crystal; space group; system; method; remark; result
amorphous oxide of In and Zn in the atomic ratio 5:1; -; "O atom (bonded to 3 In and 1 Zn; 2.93 Å from the defect) at an O vacancy (charge 0; the missing O was bonded to 4 In; nearest metals In at 2.1 Å, In at 2.2 Å, In at 2.6 Å, In at 2.7 Å and Zn at 3.3 Å)"; LAK on r2SCAN geometries; "such values missed their lab check; a learned potential made the glass; the structure isn't a minimum in HSE06"; oxygen-17 quadrupolar coupling C_Q 2.72 MHz
an O vacancy with 2 N in place of 2 O beside it near the interface of amorphous SiO2 on amorphous InGaZnO4 (model 2); -; 2.3 Å into the amorphous InGaZnO4 from interface 1; TASK; "one site in one model; one charge is only metastable; the glass itself may hold the carrier; a nearby site is lower; a lower state of another sort isn't counted; includes a wider rearrangement of the stack; an unsure charge correction; its depth differs with its charge; the same calculation in HSE06 missed its lab check"; defect level (+4/+3) above E_V of a-InGaZnO₄ 3.00 eV
amorphous HfO2 with 6.7 OH per nm²; -; "reaction O-H* + Ru(tmm)(CO)3 → O-Ru(CO)3(tmm·H)* (Ru(tmm)(CO)3 = tricarbonyl(trimethylenemethane)ruthenium) at a full inhibitor layer of aniline (bound by aniline + OH* → C6H6N* + H2O; 4.2 per nm²), less one molecule per cell,, 1.19 nm² cell, gas at 10 Pa"; transition-state theory on optB88-vdW//r2SCAN+rVV10; "not checked against measurements; one patch of a glass that a learned potential made; the product can fall back, so it assumes a further step that takes 1 s; with estimated vibrations"; "base-10 logarithm of the per-site net rate in s⁻¹ at 150 °C, assuming no competing reactions -29.9; base-10 logarithm of the per-site net rate in s⁻¹ at 250 °C, assuming no competing reactions -25.3; base-10 logarithm of the per-site net rate in s⁻¹ at 350 °C, assuming no competing reactions -23.5"
N at the Σ13 (431)[-111] STGB in bcc Mo; -; areal solute density 1/1.01 nm⁻²; RPBE; the same calculation in r2SCAN missed its lab check; ΔE_seg for the lowest-energy segregation site, bulk Mo interstitial reference (negative = attractive) -1.50 eV
chlorine on oxygen's site in a stack of monoclinic ZrO₂(010) sandwiched between TiN(001) electrodes; -; 2.3 angstrom from the electrode's outer atomic plane at interface no. 1, bonding partners 1 Ti and 2 Zr, 9.2×10¹³ per square centimetre; HSE06; "one site in one model; includes another atom's leaving its site; only its sign was checked against measurements"; shift of the metal/oxide barrier for electrons (positive toward higher effective work function) 0.00 eV
indium gallium zinc oxide (InGaZnO₄); P2/m, no. 10; Y_{Ga}, Ga and Zn ordered in rows, charge 0, atom: Ga with 5 O at 1.86 to 2.20 Å, 4.6 Å from the defect; HSE06 ΔSCF on r2SCAN geometries; such values missed their lab check, which had only other elements; ΔE_B(Ga 2p) relative to the perfect crystal -0.09 eV
amorphous Al₂O₃ film surface with an areal OH density of 7.2/nm²; -; "reaction O-H* + MoCl5 → O-MoCl4* + HCl at a full inhibitor layer of aniline (bound by aniline + OH* → C6H6N* + H2O; 4.5 per nm²), supercell area of 1.11 nm²"; r2SCAN+rVV10; "not checked against measurements; from a constrained structure, not a true saddle; one patch of a glass that a learned potential made; the slab has a lower form"; "E_TS − E(separated reactants) 3.30 eV; activation barrier from the adsorbed state 3.95 eV; inhibitor-induced shift in transition-state energy (inhibited minus uninhibited surface, each at its best site) 4.62 eV"
BMe3 adsorbed on Ru(0001), with a full layer of H in fcc hollows; -; adsorbed without dissociation, 0.99/nm²; r2SCAN+rVV10; not checked against measurements; adsorption energy (negative if bound) -0.43 eV
GaAs (F-43m) with a substitutional cadmium concentration of 1.4×10²¹ cm⁻³ (6.25% of the gallium sublattice); -; neutral dopants in a periodic supercell, undoped r2SCAN lattice parameters, without SOC; HSE06 on r2SCAN geometries; not checked against measurements; "E_VBM − E_F (pristine host, rigid bands, equal hole concentration) 0.354 eV; N(E_F) of the undoped host with rigid bands at the same hole concentration 6.2e+21 per eV per cm³"
a-In–Ga–Zn–O with cation ratio In:Ga:Zn = 4:2:3; -; "In atom (neighbours O at 2.07, 2.17, 2.18, 2.23, 2.26 and 2.35 Å; nearest metal Zn at 3.17 Å; 2.71 Å from the defect) at interstitial H (charge +1; as a hydroxyl; nearest metals In at 2.6 Å, In at 2.6 Å, In at 2.7 Å, Ga at 2.8 Å and In at 3.0 Å)"; HSE06 on r2SCAN geometries; "such values missed their lab check, which had only other elements; a learned potential made the glass; the sign means little, as η is near 1"; "indium-115 quadrupolar coupling C_Q 204 MHz; electric field gradient asymmetry parameter 0.94"
a-In–Ga–Zn–O with cation ratio In:Ga:Zn = 4:1:1; -; "O atom (bonded to 2 In and 1 Ga; 2.70 Å from the defect) at interstitial H (charge +1; as a hydroxyl; nearest metals Ga at 2.4 Å, In at 2.7 Å, In at 2.7 Å, Ga at 2.9 Å and Ga at 3.1 Å)"; r²SCAN; "such values missed their lab check; a learned potential made the glass"; "oxygen-17 quadrupolar coupling C_Q 4.87 MHz; electric field gradient asymmetry parameter 0.05"
gas-phase dissociative ionization e⁻ + BH3(NMe3) → BH3⁺ + NMe3 + 2 e⁻; -; -; B2GP-PLYP-D3(BJ)//ωB97X-D3(BJ); not checked against measurements; 0 K thermochemical limit for the reaction 13.33 eV
gaseous CFI2; -; name: fluorodiiodomethyl radical; binary-encounter-Bethe (BEB) theory on Hartree-Fock orbitals with an ωB97M-V threshold; not checked against measurements; "peak total electron-impact ionisation cross-section 12.3 Å²; electron kinetic energy at the ionisation cross-section peak (E_peak) 63 eV"
*BH₃ → *BH₂ + *H over Rh(211); -; -; rev-vdW-DF2; -; "length of the breaking B-H bond in the transition state 2.03 Å; imaginary frequency of the transition state (magnitude, rigid slab) 312 cm^-1; net Bader charge of the adsorbate at the transition state 0.02 e; ZPE difference between transition state and initial state -0.07 eV"
the product complex of the gas-phase ligand exchange IrF6 + SiH2Cl2 → IrClF5 + SiH2ClF; -; quartet; ωB97X-D3(BJ); -; "S_rel (298 K, 1 bar, separated reactants as zero) -131.2 J/(mol K); bond length d_F–Si of the additional bond between the two reacting species 1.90 Å; F–Si Mayer BO (additional inter-reactant bond) 0.51; Hirshfeld charge of the first reactant fragment -0.31 e; integrated spin density on the atoms of reactant 1 2.06"
wurtzite GaN with In on 33.3% of the cation sites; -; (0001) film at -3% biaxial strain, one quasi-random Ga32In16N48 cell, lowest unconstrained path found for polarization reversal in 48 formula units; PBEsol; not checked against measurements; ferroelectric switching energy barrier 112.9 meV per formula unit